Computed values

DFT (PBEsol) run on AuAgCa2As2(11-20) surface [P-6m2], slab thickness = 6.6 Å finished: calculated electronic band gap = 0.00 eV
DFT (PBEsol) run on AgPd2Ca2 [Immm] finished: cell volume per atom = 21.2 Å3/atom
SevenNet-0 (machine-learned potential) run on ZrPd2O6 [P-31m], Ir substituting for Pd, 1 in 6 finished: substitution energy E_sub = -1.58 eV
BEEF-vdW run on CuNi3Sn2Sb [Cm], (010) surface, 8.0 Å film (remark: doubtful: it includes the strain energy of another functional's geometry) finished: surface energy per unit area = 1.14 J/m²
HSEsol run on Pd3Sc2Y(1 1 0) surface [P4/mmm], slab thickness = 4.7 Å finished: calculated electronic band gap = 0.00 eV
MS0 run on MnP-type PtSi finished: near-Fermi-level density of states (DOS, window half-width ≈ 0.4 eV) = 0.236 states/eV per atom
HISS+SOC run on PdRh2(0001) surface [P-3m1], slab thickness = 6.6 Å finished: work function Φ = 4.76 eV
r2SCAN+SOC run on Sr6GeN2(0 1 0) surface [C2/m], slab thickness = 10.5 Å (remark: doubtful: it includes the strain energy of another functional's geometry) finished: surface energy per unit area = 0.45 J/m²
hybrid DFT (HSE06) run on Sn4Cu2Au, (0001)-oriented slab, film thickness ~9 Å, plane indexed on the ordered lattice, In replacing the outermost Sn atoms (remark: doubtful) finished: work function Φ = 3.77 eV
DFT (r2SCAN) run on AlGa6InSb8 [P1], neutral missing gallium atom (v_{Ga}) (site 5 of 6), 32-atom simulation cell finished: calculated largest E_g near the Fermi energy = 0.366 eV, calculated energy gap between occupied and unoccupied states = 0.000 eV
hybrid DFT (HSE06) run on Ti4Mo [I4/m], (100) surface, 7.2 Å film finished: calculated electronic band gap = 0.00 eV
DFT (r2SCAN) run on WNbB(0 0 1) surface [Cmcm], slab thickness = 4.7 Å finished: work function Φ = 3.91 eV